Calculated properties

1. FeGe2MgZr (C2/m, #12): MACE-MPA-0 (machine-learned potential) volume 16.9 Å³/atom
2. HfZrCu2Ga2 (P-6m2), P-6m2 order with 25% unlike pairs: r2SCAN volume 16.3 Å³/atom
3. MgPb3SnTe5 (R3m): r2SCAN volume 32.7 Å³/atom
4. HfZr2PtAu2Al3 (Amm2), -1.5% biaxial strain in the (001) plane: PBEsol volume 17.6 Å³/atom
5. 2H-LiSe2Ta: r2SCAN volume 18.1 Å³/atom
6. AlNiRu2 (P4/mmm, #123): PBEsol volume 12.5 Å³/atom
7. CuF4Ga (P-43m, #215), pressure: 4 GPa: PET-MAD-S 1.6 (machine-learned potential) volume 13.7 Å³/atom
8. ordered Si0.3Ge0.7 (I-4m2, #119), +2.4% uniaxial strain parallel to [100]: PET-OMAD-S (machine-learned potential) volume 22.1 Å³/atom